{"compound": "AgCuS", "space_group": "Pnma, no. 62", "system": "chlorine-for-sulfur substitution (Cl_S)", "method": "DD-RSH-CAM", "(+/-) thermodynamic transition level above the valence band edge [eV]": 1.01, "(+/-) thermodynamic transition level below the conduction band edge [eV]": 0.34}
{"compound": "CdO₁₀Pb₆Te(011) surface", "space_group": "C222₁, no. 20", "system": "2 Pb (out of Pb₂O₂) termination above 2 O (out of Pb₂O₂) and PbO, from the bulk band edges", "method": "HSE06", "E_vac − E_VBM [eV]": 5.8}
{"compound": "BaZn2Si2O7", "space_group": "Cmcm", "system": "interstitial H, in the growth that favours it most", "method": "r2SCAN with HSE06 band edges", "E_form (E_F at midgap) [eV]": 0.67}
{"compound": "ZrCo3B2", "space_group": "P6/mmm", "system": "neutral Zr vacancy, Zr-rich", "method": "r2SCAN", "remark": "Another defect let the crystal relax to a form that is 6 meV per atom lower, so the crystal may be unstable, though in a metal so small a gain may come from the sampling of k-points", "defect formation energy without geometry optimisation [eV]": 5.14}